Simulation summary

GGA-PBEsol run on Ag2La2SiZn (P3m1) finished: heat of formation = -0.4 eV/atom
SevenNet-l3i5 (machine-learned potential) run on barium indate (P4/mmm) finished: G_Hill = 25.69 GPa, Young's modulus (Voigt–Reuss–Hill average) = 70.56 GPa, elastic stiffness constant C11 = 141.0 GPa, elastic stiffness constant C12 = 134.6 GPa, elastic stiffness constant C13 = 48.83 GPa, elastic stiffness constant C33 = 121.6 GPa
DFT-LDA run on Mg2O6SiSn (R3) finished: cell volume per atom = 10 Å³/atom
HSE run on C2SiZr3 (P63/mmc) finished: average DOS within approximately ±0.4 eV of the Fermi level = 0.242 states/eV per atom